DFT results

| compound | symmetry | system | method | remark | result |
|---|---|---|---|---|---|
| pristine Cu(111) | - | surface Cu atom (bonded to 9 Cu, and to F of the adsorbate; level with the adsorbate-free surface's top heavy atom; one of 6 alike) beside reacted NF3 (split into FN (on Cu) and 2 × F (on Cu)), adsorbed at an areal density of 1.14/nm² | r2SCAN on r2SCAN+rVV10 geometries | other products may be lower | Bader effective charge of copper in the ground state 0.21 e; Bader charge on Cu in the core-hole state, including the charge of the hole 0.70 e; highest minus lowest initial-state Cu 2p3/2 core-level shift (CLS) among like atoms 0.12 eV |
| interstitial Cu atom in fluorinated silicate glass (SiOF) containing 7% F | - | 0 charge state, average over supercells | DFT (r2SCAN) | the glass is a bond-switching model | Bader charge of Cu at the transition state of migration 0.16 e; net spin moment at the transition state of migration 1 μ_B; nearest-neighbour distance of Cu at the migration saddle point 2.44 angstrom; network deformation energy of the glass in the activated state of the diffusion hop 0.19 eV |
| Cu_Ti in a-Ti47N33O20 | - | averaged over sites | DFT (r2SCAN) | a learned potential made the glass | q_Bader(Cu) 0.36 e; volume of the Bader basin of Cu 11.7 Å^3; Cu magmom 0.0 μ_B; nearest-neighbour distance from Cu 1.96 angstrom |
| single Cu interstitial in low-density amorphous SiO2 | - | 0 charge state, average over supercells | DFT (r2SCAN) | the glass is a bond-switching model | Bader charge of Cu at the transition state of migration 0.15 e; net spin moment at the transition state of migration 1 μ_B; nearest-neighbour distance of Cu at the migration saddle point 2.38 angstrom; network deformation energy of the glass in the activated state of the diffusion hop 1.36 eV |
| CoSi2 (cobalt disilicide) | Fm-3m | vacancy-assisted Cu migration, substitutional on the Co site, paired with V_Co | DFT (r2SCAN) | - | Bader charge on Cu in the most stable configuration -0.86 e; Cu magnetic moment in the lowest-energy configuration 0.0 μ_B; ΔV_rel (ground state) -0.7 Å^3; shortest Cu–Si interatomic distance in the most stable configuration 2.36 angstrom |
| NiSi (nickel monosilicide) | Pnma | Cu_i migration, lattice parameters b < a < c | DFT (r2SCAN) | - | Bader charge on Cu at the saddle point -0.24 e; m_Cu at the TS 0.0 μ_B; V_rel (saddle point) 15.8 Å^3; closest Cu-Si contact in the saddle-point configuration 2.15 angstrom; closest Cu-Ni contact in the saddle-point configuration 2.24 angstrom |
| single-atom Cu on a suspended graphene sheet with a 4N-substituted divacancy rim | - | adatom at its binding site | r2SCAN+rVV10 | - | q_Bader(Cu) 1.06 e; Hirshfeld atomic spin moment, Cu 0.59 μ_B; net spin moment 1 μ_B; minimum Cu–N distance 1.91 angstrom |
| Nb2N | P-31m | Cu migration by the interstitial mechanism | DFT (r2SCAN) | - | Bader charge on Cu at the saddle point -0.80 e; m_Cu at the TS 0.0 μ_B; V_rel (saddle point) 12.9 Å^3; closest Cu-Nb contact in the saddle-point configuration 2.17 angstrom; closest Cu-N contact in the saddle-point configuration 2.72 angstrom |